Calculated properties

## cadmium tin sulfide CdSn$_5$S$_6$ (No. 6)
rVV10 results
density ρ: 4.951 g/cc
average nearest-neighbor distance: 2.679 Å
lattice parameter along the a axis: 6.028 Å
lattice parameter b: 4.086 Å
cell length c: 12.36 Å
angle between the a and c axes of the conventional cell: 98.32 degrees

## C15 SrPt$_2$
GGA-PBE results
density ρ: 12.97 g/cc
average nearest-neighbor distance: 2.947 Å
lattice parameter along the a axis: 7.881 Å
⟨d⟩ from the Pt site to its 6 NNs: 2.786 Å
expt.: density 13.65 g/cm³ (Cu2Mg type (C15)), a = 7.777 Å (C15 Cu2Mg type)

## S (sulfur) (No. 152)
PBE+D3(BJ) results
density ρ: 2.238 g/cc
average nearest-neighbor distance: 2.084 Å
lattice parameter along the a axis: 4.315 Å
cell length c: 4.425 Å
⟨d⟩ from the S site to its 2 NNs: 2.084 Å
expt.: S (rhombic α, Fddd): density 2.07 g/cm³ (293 K)

## silver niobium selenide Ag$_3$NbSe$_4$ (No. 46)
GGA-PBEsol results
density ρ: 6.009 g/cc
average nearest-neighbor distance: 2.486 Å
lattice parameter along the a axis: 8.161 Å
lattice parameter b: 8.067 Å
cell length c: 12.30 Å

## sodium lanthanum zirconium oxide NaLaZr$_2$O$_6$ (No. 123)
GGA-PBEsol results
density ρ: 5.324 g/cc
average nearest-neighbor distance: 2.207 Å
lattice parameter along the a axis: 4.066 Å
cell length c: 8.306 Å
⟨d⟩ from the Zr site to its 6 NNs: 2.064 Å

## copper tantalum oxide CuTaO$_3$ (No. 167)
GGA-PBE results
density ρ: 8.576 g/cc
average nearest-neighbor distance: 2.016 Å
lattice parameter along the a axis: 5.233 Å
cell length c: 14.33 Å
⟨d⟩ from the Cu site to its 6 NNs: 2.452 Å

## LiCaAlF$_6$ (LiCAF) (No. 162)
GGA-PBEsol results
density ρ: 2.910 g/cc
average nearest-neighbor distance: 1.935 Å
lattice parameter along the a axis: 5.072 Å
cell length c: 9.629 Å
expt.: LiCaAlF6 (trigonal, P-31c): density 2.99 g/cm³ (300 K)

## BeTiCTe (R3m)
rev-vdW-DF2 results
density ρ: 5.260 g/cc
average nearest-neighbor distance: 2.044 Å
lattice parameter along the a axis: 3.341 Å
cell length c: 19.25 Å
mean first-shell distance ⟨R⟩ for the Ti site: 1.864 Å